Calculated properties

PBEsol gives a neutral vacant Co site in orthorhombic MgCoCuO4 [Imma] (28-atom simulation cell) a mean density of states in a window of roughly ±0.4 eV centred on EF of 0.604 states/eV per atom, a spin polarization ratio near the Fermi energy of -14.92 %, a total spin magnetic moment of the cell of 6.966 μ_B and a largest local magnetic moment (spin contribution) of 0.834 μ_B.